Simulation summary

CsGdO2 (P63/mmc, no. 194) by r²SCAN => electron DOS mass mde 1.2 m0, effective density of states at the conduction band edge at room temperature 3.3e+19 cm^-3, separation between the lowest conduction band and the next one of the same spin 0.00 eV, hole effective mass mp* 7.2 m0, mdh* 6.8 m0, effective DOS Nv (T = 300 K) 4.4e+20 cm^-3
C5H9N2O8Sm (C2221, no. 20) by r2SCAN+rVV10 => electron DOS mass mde 8.6 m0, effective density of states at the conduction band edge at room temperature 6.4e+20 cm^-3, energy separation between the two lowest conduction bands 0.02 eV, hole effective mass mp* 8.4 m0, mdh* 7.8 m0, effective DOS Nv (T = 300 K) 5.5e+20 cm^-3
KAcTe2 (R-3m, no. 166) by r2SCAN+rVV10 => electron DOS mass mde 1.3 m0, effective density of states at the conduction band edge at room temperature 3.5e+19 cm^-3, energy separation between the two lowest conduction bands 1.85 eV, hole effective mass mp* 1.0 m0, mdh* 1.6 m0, effective DOS Nv (T = 300 K) 5.2e+19 cm^-3
K3Pb2NpS6 (C2/m, no. 12) by r2SCAN+rVV10 => electron DOS mass mde 8.3 m0, effective density of states at the conduction band edge at room temperature 6e+20 cm^-3, separation between the lowest conduction band and the next one of the same spin 0.02 eV, hole effective mass mp* 2.5 m0, mdh* 4.9 m0, effective DOS Nv (T = 300 K) 2.7e+20 cm^-3